PBE gives the Ta2VC3 (110) surface (space group I4/mmm) (6.5 Å thin film) (remark: doubtful: the k-mesh, or the interpolation on it, may be too coarse) a N(E) within ~0.2 eV of EF of 0.519 states/eV per atom.
PBEsol predicts that Co3Ge2 (space group P-6m2) has a N(E) within ~0.2 eV of EF of 0.939 states/eV per atom, a DOS spin polarization near EF of -30.95 % and a largest local magnetic moment (spin contribution) of 0.780 μB.
LDA gives the face-centered cubic La (001) surface (5.1 Å thin film) a N(E) within ~0.2 eV of EF of 2.337 states/eV per atom.
PBE gives VWN2 (space group P-6m2) a N(E) within ~0.2 eV of EF of 0.494 states/eV per atom, an avg. Fermi velocity vF of 4.300 10⁵ m/s, a Hill shear modulus of 224.4 GPa, an E_VRH of 555.1 GPa, an elastic stiffness constant C11 of 659.8 GPa and an elastic stiffness constant C12 of 175.4 GPa.
PBEsol gives the (110) surface of CsCl-type SiCo (space group Pm-3m) (5.9 Å film) a N(E) within ~0.2 eV of EF of 0.662 states/eV per atom and a largest local magnetic moment (spin contribution) of 0.222 μB.
PBE predicts that the FeB (001) surface (space group Pnma) (7.9 Å thin film) has a N(E) within ~0.2 eV of EF of 0.645 states/eV per atom, a DOS spin polarization near EF of -45.46 % and a largest local magnetic moment (spin contribution) of 1.790 μB.
PBE predicts that a (110) thin film of W (approx. thickness 11 Å, Ag instead of the outermost W) has a N(E) within ~0.2 eV of EF of 0.667 states/eV per atom.
r2SCAN gives the CoFe (100) surface (space group Cmmm) (7.1 Å thin film) a N(E) within ~0.2 eV of EF of 0.572 states/eV per atom, a DOS spin polarization near EF of -40.80 % and a largest local magnetic moment (spin contribution) of 3.180 μB.
r2SCAN+rVV10 gives TiCu2 (space group Cmcm) a N(E) within ~0.2 eV of EF of 0.521 states/eV per atom.
PBE predicts that NiPdSi (space group F-43m) has a N(E) within ~0.2 eV of EF of 0.656 states/eV per atom and an avg. Fermi velocity vF of 4.733 10⁵ m/s.
r2SCAN+rVV10 gives the InCu2Sb (11-20) surface (space group P-6m2) (8.4 Å thin film) a N(E) within ~0.2 eV of EF of 0.479 states/eV per atom.
PBE gives Ni2GeSi (space group Pmc21) a N(E) within ~0.2 eV of EF of 0.275 states/eV per atom.